First-principles data

formula, space group, system, functional, computed band gap [eV]
silver nickel iodide (AgNiI4), "C2, no. 5", +3% shear strain between [010] and [100], HSE06, 0.79
CdN2Si, "I-42d, no. 122", -, HSE06, 3.08